{"formula": "BaAu2GaSi(100) surface", "sg": "P4/nmm, No. 129", "case": "9.1 Å slab", "xc": "WC", "remark": "doubtful", "density of states within about 0.2 eV of the Fermi energy [states/eV per atom]": 0.523}
{"formula": "Ir2Ni", "case": "(001)-oriented film, thickness ≈ 12 Å, indexed as {110} in the underlying cubic cell", "xc": "mBEEF", "density of states within about 0.2 eV of the Fermi energy [states/eV per atom]": 1.336}
{"formula": "B19 MoRh", "sg": "Pmma", "xc": "GGA-PBEsol", "density of states within about 0.2 eV of the Fermi energy [states/eV per atom]": 0.771, "mean Fermi velocity ⟨vF⟩ [10⁵ m/s]": 5.168}
{"formula": "L12 Cu3Zn(111) surface", "case": "8.4 Å slab", "xc": "AM05", "density of states within about 0.2 eV of the Fermi energy [states/eV per atom]": 0.389}
{"formula": "La4YCu5", "sg": "P4/mmm, No. 123", "xc": "BLYP", "density of states within about 0.2 eV of the Fermi energy [states/eV per atom]": 0.980}
{"formula": "Ti4WCo3(110) surface", "sg": "P4/mmm, No. 123", "case": "10.7 Å slab", "xc": "HSE06", "density of states within about 0.2 eV of the Fermi energy [states/eV per atom]": 0.490}
{"formula": "Pd3S(100) surface", "sg": "Cmcm, No. 63", "case": "7.3 Å slab", "xc": "v2-sregTM", "density of states within about 0.2 eV of the Fermi energy [states/eV per atom]": 0.516}
{"formula": "NiPS(100) surface", "sg": "Pca2_1, No. 29", "case": "10.9 Å slab", "xc": "BEEF-vdW", "density of states within about 0.2 eV of the Fermi energy [states/eV per atom]": 0.478}
{"formula": "Ta2NiGe(001) surface", "sg": "P2_1/m, No. 11", "case": "13.1 Å slab", "xc": "HSE12", "density of states within about 0.2 eV of the Fermi energy [states/eV per atom]": 0.404}
{"formula": "NpNi2Ge2(100) surface", "sg": "I4/mmm, No. 139", "case": "4.0 Å slab", "xc": "rVV10", "remark": "not the ground state", "density of states within about 0.2 eV of the Fermi energy [states/eV per atom]": 1.019, "spin polarization around the Fermi energy [%]": 28.73, "largest single-site spin moment (m_max) [μ_B]": 3.600}
{"formula": "TaNb2Mo3(110) surface", "sg": "P4/mmm, No. 123", "case": "4.5 Å slab", "xc": "GGA-PBEsol", "density of states within about 0.2 eV of the Fermi energy [states/eV per atom]": 1.299}
{"formula": "Nb2Ru", "sg": "I4/mmm", "xc": "rMGGAC", "density of states within about 0.2 eV of the Fermi energy [states/eV per atom]": 0.787, "mean Fermi velocity ⟨vF⟩ [10⁵ m/s]": 4.314}
{"formula": "Mn3Fe4", "sg": "C2/m", "xc": "r²SCAN", "density of states within about 0.2 eV of the Fermi energy [states/eV per atom]": 0.950, "spin polarization around the Fermi energy [%]": 58.26, "largest single-site spin moment (m_max) [μ_B]": 2.332}
{"formula": "Ta3NbMn2", "case": "(110)-oriented film, thickness ≈ 9 Å, indexed as {110} in the underlying cubic cell", "xc": "HSE06", "density of states within about 0.2 eV of the Fermi energy [states/eV per atom]": 0.741}
{"formula": "CoNi3Cu3", "sg": "R3m", "case": "(11-20) surface, 3.7 Å film", "xc": "GGA-PBEsol", "density of states within about 0.2 eV of the Fermi energy [states/eV per atom]": 1.180, "spin polarization around the Fermi energy [%]": -68.51, "largest single-site spin moment (m_max) [μ_B]": 1.917}
{"formula": "tellurium(311) surface", "sg": "Pm-3m, No. 221", "case": "9.5 Å slab", "xc": "GGA-PBEsol", "remark": "doubtful", "density of states within about 0.2 eV of the Fermi energy [states/eV per atom]": 0.439}
{"formula": "Zr2PbC MAX phase(11-20) surface", "case": "5.1 Å slab", "xc": "GGA-PBEsol", "remark": "doubtful", "density of states within about 0.2 eV of the Fermi energy [states/eV per atom]": 0.674}
{"formula": "Rh2Ni3", "case": "(0001)-oriented film, ~10 Å thick ({111} of the parent cubic lattice), outermost Ni replaced by Pt", "xc": "HSE06", "density of states within about 0.2 eV of the Fermi energy [states/eV per atom]": 0.556}
{"formula": "Mn2Fe3Pd3Ni2(110) surface", "sg": "P4mm, No. 99", "case": "7.6 Å slab", "xc": "GGA-PBEsol", "remark": "not the ground state", "density of states within about 0.2 eV of the Fermi energy [states/eV per atom]": 0.804, "spin polarization around the Fermi energy [%]": -52.87, "largest single-site spin moment (m_max) [μ_B]": 4.222}
{"formula": "Pd3Ag4", "sg": "Immm", "xc": "vdW-DF3-opt1", "density of states within about 0.2 eV of the Fermi energy [states/eV per atom]": 0.364}
{"formula": "Y3CoTe", "sg": "P2_1/m, No. 11", "xc": "HSE06", "density of states within about 0.2 eV of the Fermi energy [states/eV per atom]": 0.416}
{"formula": "SrMgAg", "case": "(100)-oriented film, film thickness ~8 Å, plane indexed on the ordered lattice", "xc": "MGGAC", "remark": "doubtful", "density of states within about 0.2 eV of the Fermi energy [states/eV per atom]": 0.627}
{"formula": "V7W6(10-11) surface", "sg": "R-3m, No. 166", "case": "8.4 Å slab", "xc": "SG4", "density of states within about 0.2 eV of the Fermi energy [states/eV per atom]": 1.192}
{"formula": "RuIrCu", "case": "(101)-oriented film, approx. thickness 10 Å, Ag instead of the outermost Cu", "xc": "GGA-PBEsol", "density of states within about 0.2 eV of the Fermi energy [states/eV per atom]": 0.972}
{"formula": "CaYRhGa", "sg": "Amm2, No. 38", "xc": "HSE12s", "density of states within about 0.2 eV of the Fermi energy [states/eV per atom]": 0.573, "mean Fermi velocity ⟨vF⟩ [10⁵ m/s]": 4.511}
{"formula": "CaIrP(001) surface", "sg": "P2_13, No. 198", "case": "12.3 Å slab", "xc": "vdW-DF3-opt2", "density of states within about 0.2 eV of the Fermi energy [states/eV per atom]": 0.493}
{"formula": "Sc5CoAg4(110) surface", "sg": "P4/mmm, No. 123", "case": "4.6 Å slab", "xc": "GGA-PBEsol", "density of states within about 0.2 eV of the Fermi energy [states/eV per atom]": 1.023, "largest single-site spin moment (m_max) [μ_B]": 0.000}
{"formula": "Fe2Sb3(10-11) surface", "sg": "R-3c, No. 167", "case": "10.4 Å slab", "xc": "AM05", "density of states within about 0.2 eV of the Fermi energy [states/eV per atom]": 0.837, "spin polarization around the Fermi energy [%]": -21.14, "largest single-site spin moment (m_max) [μ_B]": 2.363}
{"formula": "Ni5Al3", "sg": "Pbam", "case": "(100) surface, 4.9 Å film", "xc": "GGA-PBEsol", "density of states within about 0.2 eV of the Fermi energy [states/eV per atom]": 0.798}
{"formula": "Nb5Mo", "sg": "P4/mmm, No. 123", "xc": "GGA-PBEsol", "density of states within about 0.2 eV of the Fermi energy [states/eV per atom]": 1.147, "arithmetic mean of the Voigt and Reuss shear moduli [GPa]": 43.88, "E_Hill [GPa]": 122.5, "C11 [GPa]": 305.4, "C12 [GPa]": 146.9, "C13 [GPa]": 143.2}
{"formula": "Cu2Al", "case": "(10-10)-oriented film, ~11 Å thick ({211} of the parent cubic lattice), outermost Al replaced by Pt", "xc": "GGA-PBEsol", "density of states within about 0.2 eV of the Fermi energy [states/eV per atom]": 0.353}
{"formula": "V6Mo", "sg": "C2/m, No. 12", "xc": "r²SCAN", "density of states within about 0.2 eV of the Fermi energy [states/eV per atom]": 1.415}